compound & symmetry & case & functional & result \\
\hline
MnGe3S2Se2 & Imm2 & +1.5% biaxial strain in the (001) plane & LDA & total magnetic moment per atom 0.62 μB per atom \\
In$_{4}$PAs$_{3}$ & R3m, rhombohedral & - & MACE-MPA-0 (machine-learned potential) & wavenumber of the lowest-lying optical phonon at the Brillouin zone centre (negative if imaginary) 35.99 cm⁻¹ \\
ZrTiN2 & P4/mmm & +1.5% biaxial strain in the (100) plane & PBE & volume per atom 11.2 Å3/atom \\
SrCaNb$_{2}$O$_{6}$ & I-42m, tetragonal & - & PBEsol & DOS near E$_{F}$ (about ±0.2 eV) 0.286 states/eV per atom \\
ScTe & P6$_{3}$/mmc, hexagonal & uniaxial [11-20] strain of +3%, laterally clamped & PET-OMAD-S (machine-learned potential) & energy relative to the unstrained structure 6.084 meV/atom; uniaxial stress (+ tensile, − compressive) 2.615 GPa \\
SiBC & P-6m2, hexagonal & constrained to the GaBC lattice & LDA & DOS near E$_{F}$ (about ±0.2 eV) 0.283 states/eV per atom; average Fermi velocity 10.00 10⁵ m/s \\
ZrSSe & - & two-dimensional structure & r2SCAN & wavenumber of the lowest-lying optical phonon at the Brillouin zone centre (negative if imaginary) 120.0 cm⁻¹ \\
WTiSiGe & Pmm2, orthorhombic & - & PBEsol & DOS near E$_{F}$ (about ±0.2 eV) 0.418 states/eV per atom \\